Compound & Symmetry & Case & Functional & Remark & Result \\
\hline
wurtzite gallium nitride & - & Ca–vacancy defect pair (Ca$_\text{Ga}$–V$_\text{Ga}$), total magnetization (μB): 2 for q = -2, 1 for q = -3 & hybrid DFT (HSE06) & one charge is never the lowest (negative U); the pair isn't bound at some charges; such barriers missed their lab check, and real ones can be far lower & Marcus electron-capture barrier, q = -2 0.16 eV; Marcus hole-capture barrier, q = -3 0.99 eV \\
Ti-doped antipolar orthorhombic Pbca Hf$_{0.5}$Zr$_{0.5}$O$_2$ with 12.5% of the cation sites occupied by Ti & - & film constrained in plane to the (001) net of the polar phase, biaxially strained by +2%, own lowest-energy orientation, alloy modeled by one Hf$_{14}$Zr$_{14}$Ti$_4$O$_{64}$ SQS & DFT-PBEsol & not checked against measurements & shortest edge length of the pseudo-cubic unit cell 4.886 Å; pseudocubic lattice parameter b$_{pc}$, with a$_{pc}$ ≤ b$_{pc}$ ≤ c$_{pc}$ 5.092 Å; longest pseudocubic lattice parameter 5.330 Å \\
interstitial H near the Si$_2$N$_2$O/Si(001) interface & - & 5.6 Å into the Si from interface 1, bonded to 2 Si at charge +1 and to 1 Si at charge -1, E$_F$ at the Si VBM, vs. H$_2$ molecules & hybrid DFT (HSE06) & one site in one model; its depth differs with its charge; not checked against measurements & defect formation energy in charge state -1 2.42 eV \\
Ru(EtCp)2 adsorbed on fluorinated bixbyite In2O3(111), with 3.4 bridging F per nm² & - & intact molecule, surface coverage 0.56 nm^-2 & r2SCAN+rVV10 & not checked against measurements & E$_{ads}$ (negative for stable adsorption) -1.39 eV \\
gaseous Ga(allyl)Me2 & - & name: (allyl)dimethylgallium & G0W0@ωB97X-D3(BJ)//ωB97X-D3(BJ) & not checked against measurements & ionisation energy of occupied level 14, counted from the highest, degenerate levels grouped 25.3 eV \\
a-Ga-Zn-O (cation ratio Ga:Zn = 5:1) & - & Ga atom (bonded to 4 O; 3.65 Å from the defect) at an O vacancy (charge 0; the missing O was bonded to 2 Ga and 1 Zn; nearest metals Ga at 1.2 Å, Ga at 1.6 Å, Zn at 2.5 Å, Ga at 3.1 Å and Ga at 3.3 Å) & DFT (r2SCAN) & not checked against measurements; a learned potential made the glass; with the core hole its sign may differ & ΔE$_B$(Ga 1s, initial state) with respect to the pristine-film Ga average -0.36 eV; ΔE$_B$(Ga 1s, initial state) with respect to the same site in the defect-free cell -0.07 eV \\
PF3 adsorbed on Al-terminated Ni2Al3(10-11) & - & - & rev-vdW-DF2 & an adsorbate has partly split; some starts fell apart, so it may be short-lived & shortest F–Al bond length between adsorbate and surface 1.78 Å; shortest P–Al bond length between adsorbate and surface 2.61 Å; largest F-P bond length inside the adsorbate 2.17 Å \\
perovskite SrZrO3 with 1 Mg for Sr in 8 formula units & - & stress-free, space group Pm, pseudocubic axes a ≤ b ≤ c & PBEsol on r2SCAN+rVV10 geometries & not checked against measurements & mean Z*$_{aa}$(Zr) 5.96 e; average Born dynamical charge of Zr along b 5.83 e; ⟨Z*$_{cc}$⟩ of Zr 5.75 e; mean Z*$_{aa}$(O) -2.80 e; average Born dynamical charge of O along b -2.75 e; ⟨Z*$_{cc}$⟩ of O -2.73 e \\
Sb-for-Si substitution at the CSL interface of tetragonal WSi$_2$(110) and TiN(111) (N-terminated) & - & A = 0.71 nm² per solute, coincidence lattice of 4:9 surface meshes, azimuthal rotation 0.2°, TiN strained by 1.2% and 0.4% & DFT (r2SCAN) & this method missed its lab check; an idealized interface, with no sites tried inside the TiN; the fracture surfaces are metastable & Rice-Wang ΔW$_{sep}$ per solute, solute retained on the cleaved TiN surface (< 0 embrittling) -0.27 eV; shift in the work of separation per unit interface area due to segregation, for cleavage leaving the solute on TiN -0.06 J/m2 \\
F-covered Ru(10$\bar{1}$0) at a coverage of 6.5 F atoms/nm², starting from the clean surface & - & removal of one surface atom as RuF5(g), cell area 0.92 nm² & rev-vdW-DF2//r2SCAN+rVV10 & not checked against measurements; an upper bound; its electronic state is in doubt; r2SCAN+rVV10's magnetism here may be an artefact & energy required for removal at the least strongly held site found, any ligands being taken from the surface 7.92 eV \\
gas-phase EI fragmentation pathway Cr(CO)$_5$(NH$_3$) + e⁻ → [Cr(CO)$_5$]⁺ + NH$_3$ + 2e⁻ & - & - & PBE0-D3(BJ)//ωB97X-D3(BJ) & not checked against measurements; the double hybrid and the other functionals disagree; a ground state's spin is unsure & reaction threshold energy from thermochemistry at 0 K 9.21 eV \\
gas-phase addition pathway from RuOF$_4$ + SiH$_4$ to RuH(SiH$_3$O)F$_4$ & - & - & ωB97M-V on a saddle from the learned potential OrbMol-v2 & not checked against measurements; DFT didn't confirm this saddle & electronic energy change from the separated reactants to the transition structure on the singlet potential energy surface 110.4 kJ/mol \\
NbSi2 & P6222 & interstitial V & PBEsol on r2SCAN geometries & not checked against measurements & heat of solution of V from bulk vanadium 3.45 eV \\
pristine Si(001)(2×1) & - & band of the scissor of GeH2 bonded to C and Si (mixed with the rock of CH3 bonded to Ge; one mode per cell) at the reacting site after the step GeH3CH3(g) → GeH2CH3* + H* (at the two atoms of one dimer (bare Si and bare Si)), simulation cell of 2.4 nm² & r2SCAN+rVV10 & not checked against measurements; the product may have lower forms & IR band intensity per simulation cell (electric field along the surface normal) 0.5 km/mol \\
ordered Hf$_{0.5}$Zr$_{0.5}$O$_2$ & Pc & Si–Ta defect pair (Si$_\text{Hf}$–Ta$_\text{Hf}$), C1-symmetric defect in the -1 charge state, polar orthorhombic host with alternating hafnium and zirconium (001) planes & DFT (r2SCAN) & - & mean Si–O distance (defect Si to 3 O neighbours) 1.768 Å; net spin magnetic moment 0 μ_B \\
clean Mo(110) surface after addition of 1.2 N/nm² & - & recoil ejection of MoN from the surface, recoil of 9.319 eV along the outward normal given to the entire MoN group with the ligands it shares with neighbours, 10 Mo–Mo and 3 N–Mo bonds to the surface, Mo 1.10 Å beneath the top atom, cell area 0.84 nm², 0 K, one trajectory, leaving fragment counted as the kicked atoms and ligands that stayed on, excluding any that detached & r2SCAN molecular dynamics & - & rise of the departing fragment at 147.86 fs 3.52 Å; rise of the departing fragment at 201.01 fs 4.01 Å; rise of the departing fragment at 228.41 fs 4.75 Å \\
amorphous Si$_2$N$_2$O whose surface holds 1.7 NH$_2$, 3.4 OH and 3.4 NH per square nanometre & - & recoil ejection of H from the surface, outward normal impulse on an outermost hydrogen atom bound to 1 surface nitrogen atom, 1.18 nm² simulation cell at 0 K & DFT (r2SCAN) & not checked against measurements; a learned potential made the glass & energy cost of removing a neutral hydrogen atom with all atomic positions fixed 5.05 eV \\
monoclinic hafnia & P2$_1$/c & La–Si defect pair (La$_\text{Hf}$–Si$_\text{Hf}$), charge -1, atom: O with 1 Si at 1.67 Å, 1 Hf at 2.13 Å and 1 La at 2.38 Å, 1.7 Å from the defect & DFT (r2SCAN) & - & net Bader charge on O in the ground state -1.49 e; Bader charge difference Δq of O (defective minus pristine crystal) -0.20 e \\
a-GeS$_2$ & - & one HF molecule & r2SCAN+rVV10 & not checked against measurements; a learned potential made the glass & E$_{sol}$ (most stable site, vs. free gas, < 0 if bound, median of 5 cells) -0.49 eV; ZPE-corrected solution energy at the most stable site (relative to the free gas, negative if bound, median of 5 cells) -0.44 eV \\
β-gallium(III) oxide & C2/m & Li–Zr defect pair (Li$_\text{Ga}$–Zr$_\text{Ga}$), lowest formation energy configuration for each q & DFT (r2SCAN) & not checked against measurements & relaxation volume of the defect with charge -1, electron chemical potential at the VBM 10.9 Å^3; relaxation volume in charge state -1 with the Fermi level at the conduction band minimum 3.7 Å^3; strain derivative of the defect formation energy, dE_f/dε, for biaxial tension in the (001) plane, q = -1, E$_F$ at the VBM -151 meV/%; dE^f/dε under [100] uniaxial tension, charge state -1, E$_F$ = E$_V$ -44 meV/% \\
near-interfacial V_Si center in a SiO$_2$-on-Si(111) stack & - & Δz = 4.9 Å into Si from interface 1, site with coordination 4 (all Si) & TASK & one site in one model; one charge is only metastable; a nearby site is lower; a lower state of another sort isn't counted; the same calculation in HSE06 missed its lab check & (+2/+1) charge transition level above the Si VBM -0.45 eV; (+1/0) charge transition level above the Si VBM -0.24 eV \\
wurtzite aluminum nitride & P6$_3$mc & Hf–Si defect pair (Hf$_\text{Al}$–Si$_\text{Al}$), charge state +1, total spin 1/2, approximate point group C1 & PBEsol on HSE06 geometries & sensitive to the k-mesh & sum of Al atomic spin populations 0.27 electrons; sum of Hf atomic spin populations 0.40 electrons; sum of N atomic spin populations 0.31 electrons; sum of Si atomic spin populations 0.02 electrons \\
extra Y atom in amorphous hydrogenated SiC (SiC:H) containing 42% H & - & q = +1, ensemble mean over amorphous models, lowest-energy site in each & DFT (r2SCAN) & the glass is a bond-switching model & net magnetic moment (spin) 0.0 μ_B \\
adlayer of Cp on Al/Cu-terminated θ-CuAl2(101) & - & A = 1.41 nm² & RPBE//rev-vdW-DF2 & not checked against measurements & E$_f$ per adsorbate at 0.7 nm⁻² (average, referenced to CH$_4$(g) and H$_2$(g)) 6.59 eV; E$_f$ per adsorbate at 1.4 nm⁻² (average, referenced to CH$_4$(g) and H$_2$(g)) 6.67 eV; E$_f$ per adsorbate at 2.1 nm⁻² (average, referenced to CH$_4$(g) and H$_2$(g)) 6.77 eV; E$_f$ per adsorbate at 2.8 nm⁻² (average, referenced to CH$_4$(g) and H$_2$(g)) 6.83 eV; E$_f$ per adsorbate at 3.6 nm⁻² (average, referenced to CH$_4$(g) and H$_2$(g)) 6.99 eV; E$_f$ per adsorbate at 4.3 nm⁻² (average, referenced to CH$_4$(g) and H$_2$(g)) 7.12 eV \\
amorphous HfF4 & - & ligand transfer F* + HCOOH → HCOO* + HF, which hands HCOO to a top Hf atom (originally bonded to 6 F), 1.39 nm² cell & ωB97M-V//r2SCAN+rVV10 & not checked against measurements; one site of one small amorphous model & E$_{ads}$ of the reactant prior to reaction (more negative = stronger binding) -1.61 eV; reaction energy ΔE = E(separated products) − E(separated reactants) -0.21 eV; reaction energy from the separated reactants to the adsorbed products, before desorption -0.54 eV; energy change on desorption of the gaseous product 0.33 eV; net reaction energy including product desorption, relative to the separated reactants, for the lowest-energy surface form found -0.41 eV \\
gaseous HfF3(NMe2) & - & name: (dimethylamido)trifluorohafnium & G0W0@ωB97X-D3(BJ)//ωB97X-D3(BJ) & not checked against measurements & ionisation energy of occupied level 13, counted from the highest, degenerate levels grouped 27.9 eV; ionisation energy of occupied level 14, counted from the highest, degenerate levels grouped 35.3 eV; ionisation energy of occupied level 15, counted from the highest, degenerate levels grouped 35.9 eV \\
a-In-Zn-O (cation ratio In:Zn = 2:1) & - & In atom (bonded to 6 O; 3.01 Å from the defect) at an O vacancy with one H 3.1 Å away (charge -1; as H on metal; the missing O was bonded to 3 In; the metals nearest to the vacant site are In at 1.5 Å, In at 2.1 Å, In at 2.4 Å, Zn at 2.4 Å and In at 3.6 Å) & HSE06 on r2SCAN geometries & such values missed their lab check, which had only other elements; a learned potential made the glass; it may ionize in a larger cell; metals trap two of the electrons, and in HSE06 such forms are almost never as stable as charge +1; includes a lasting rearrangement of the glass & ¹¹⁵In quadrupolar coupling constant C_Q 137 MHz \\
Mn at the coincidence interface of Cu(111) with two sheets of 2H-MoS2 & - & A = 1.04 nm² per solute, coincidence lattice of 19:12 surface meshes, azimuthal rotation 6.6°, MoS$_2$ strained by -0.2% and -0.2% & RPBE+D4 & not checked against measurements; an idealized interface, with no sites tried inside the MoS2 & E$_{seg}$ at the most favorable segregation site, relative to a substitutional site in bulk Cu (negative if bound) -0.09 eV \\
reorganized amorphous Ta$_2$O$_5$ surface with OH termination after HCl adsorption to a coverage of 1.6 nm⁻² & - & cell area 1.27 nm² & r2SCAN+rVV10 & from a provisional projection; one patch of a glass that a learned potential made; the starting surface has a lower form & average ICOHP of the Cl-Ta bonds for added Cl coordinated to 1 Ta -4.55 eV; average Cl–Ta ICOBI of added Cl atoms coordinated to 1 Ta 0.74 \\
a-Ga-Zn-O (cation ratio Ga:Zn = 2:1) & - & Ga atom (neighbours O at 1.89, 1.90, 1.92 and 2.31 Å; nearest metal Ga at 2.70 Å; 2.25 Å from the defect) with the most spin in its sphere at an O vacancy holding one H (charge 0; as H on metal; the missing O was bonded to 2 Ga and 1 Zn; nearest metals Zn at 1.7 Å, Ga at 1.8 Å, Ga at 2.2 Å, Zn at 3.8 Å and Zn at 3.8 Å) & DFT (r2SCAN) & a learned potential made the glass; the structure isn't a minimum in HSE06; it may ionize in a larger cell; this form is never the stable one in HSE06 & atomic s spin population ρ$_s$ in the PAW sphere 0.161 electrons; p-projected spin density integrated over the atomic PAW sphere 0.107 electrons; d-projected spin population within the atomic PAW sphere 0.001 electrons \\
Al (aluminum) & Fm$\bar{3}$m & randomly distributed substitutional S on Al sites, c = 2.9/100 per lattice site & DFT-PBEsol & many defects may have changed form on relaxing & r.m.s. atomic displacement √⟨u²⟩ relative to the lattice sites 0.16 Å; largest eigenvalue of the strain tensor relative to the volume-matched perfect crystal, in any cell, accurate to within 2 points 1.0 % \\
zinc-blende GaAs & F-43m & Ga on As's site next to a vacancy of As, charge 0, spin 1/2, about C1 symmetry, nucleus: As with 4 Ga at 2.45 to 2.47 Å, 4.21 Å from the atom with the most spin & PBEsol on HSE06 geometries & the isotropic part lacks core polarization; in a test radical the isotropic part was over 25% off the all-electron value & ⁷⁵As isotropic hyperfine coupling constant a$_{iso}$ 21.9 MHz; ⁷⁵As dipolar hyperfine coupling A$_{dip}$ (A∥ = A$_{iso}$ + 2A_dip) 7.43 MHz \\